zinc bismuth sulfide Zn<sub>4</sub>Bi<sub>2</sub>S in P4/mmm, No. 123 by PW91 → DOS within ~0.2 eV of E<sub>F</sub> 0.392 states/eV per atom
RuPdZnPb in P4mm, +0.8% biaxial strain in the (001) plane by PBE → DOS within ~0.2 eV of E<sub>F</sub> 0.431 states/eV per atom, average electron speed at the Fermi level 4.781 10⁵ m/s, energy relative to the unstrained structure 1.176 meV atom⁻¹, direction-averaged in-plane stress σ<sub>ip</sub> (positive for tension) 1.325 GPa
BiTiO3 in R3m by revPBE → DOS within ~0.2 eV of E<sub>F</sub> 0.675 states/eV per atom
Ge2 Si2 Ti1 Zr1 in C2, No. 5, +3% biaxial strain parallel to (001) by r²SCAN → DOS within ~0.2 eV of E<sub>F</sub> 0.327 states/eV per atom, energy relative to the unstrained structure 21.20 meV atom⁻¹, direction-averaged in-plane stress σ<sub>ip</sub> (positive for tension) 6.634 GPa
C1 N2 Nb2 Ti1 in P-3m1, No. 164 by PBEsol → DOS within ~0.2 eV of E<sub>F</sub> 0.418 states/eV per atom, direction-averaged ω<sub>p</sub> 7.587 eV, intraband plasma frequency ω<sub>p</sub> (E ∥ ab) 7.596 eV, free-carrier plasma energy in the c direction 7.571 eV, directionally averaged resistivity–mean free path product 6.526 10⁻¹⁶ Ω m², bulk resistivity × MFP, basal plane 6.480 10⁻¹⁶ Ω m²
intermetallic NbV in Pm-3m, No. 221 by PBE+SOC → DOS within ~0.2 eV of E<sub>F</sub> 1.884 states/eV per atom, average electron speed at the Fermi level 3.870 10⁵ m/s
Hf2TiNbN4 in Cmmm, -0.5% biaxial strain in the (001) plane by LDA → DOS within ~0.2 eV of E<sub>F</sub> 0.401 states/eV per atom
tin titanium carbide SnTiC<sub>2</sub> in R-3m, No. 166, -1.2% biaxial strain parallel to (0001) by PBE → DOS within ~0.2 eV of E<sub>F</sub> 0.239 states/eV per atom, average electron speed at the Fermi level 5.289 10⁵ m/s, energy relative to the unstrained structure 4.820 meV atom⁻¹, direction-averaged in-plane stress σ<sub>ip</sub> (positive for tension) -5.293 GPa
Mo1 Re1 S3 Te1 in P3m1, No. 156 by PBE → DOS within ~0.2 eV of E<sub>F</sub> 0.505 states/eV per atom, largest on-site spin moment 0.000 μB, degree of spin polarisation around E<sub>F</sub> 10.82 %
intermetallic AgCuAl<sub>4</sub> in P4/mmm, No. 123 by PBE → DOS within ~0.2 eV of E<sub>F</sub> 0.327 states/eV per atom
Al1 In3 N2 Sb2 in Cmm2, No. 35, at p = 3 GPa by PBE → DOS within ~0.2 eV of E<sub>F</sub> 0.265 states/eV per atom
cesium mercury arsenide CsHg<sub>4</sub>As<sub>3</sub> in P4/mmm, No. 123 by PBEsol → DOS within ~0.2 eV of E<sub>F</sub> 0.367 states/eV per atom
Cs2LiAsBr6 in P4/mmm by PBE → DOS within ~0.2 eV of E<sub>F</sub> 0.220 states/eV per atom
intermetallic V<sub>3</sub>PdCu<sub>3</sub>Mg in P4mm, No. 99 by LDA → DOS within ~0.2 eV of E<sub>F</sub> 0.585 states/eV per atom
Pd by LDA → DOS within ~0.2 eV of E<sub>F</sub> 2.054 states/eV per atom, average electron speed at the Fermi level 3.087 10⁵ m/s, G<sub>Hill</sub> 57.79 GPa, VRH Young's modulus 159.8 GPa, elastic tensor component C<sub>11</sub> 272.7 GPa, elastic tensor component C<sub>12</sub> 204.4 GPa [experiment: shear modulus 43 GPa (polycrystal, coarse-grained, fully dense), Young's modulus 124 GPa (in tension), C11 227.1 GPa (fcc, 298 K), C12 176 GPa (fcc, 298 K)]
CrSi2-type TaGe<sub>2</sub> by PBE → DOS within ~0.2 eV of E<sub>F</sub> 0.383 states/eV per atom, energy per atom referenced to the MoSi<sub>2</sub>-type structure -44.71 meV atom⁻¹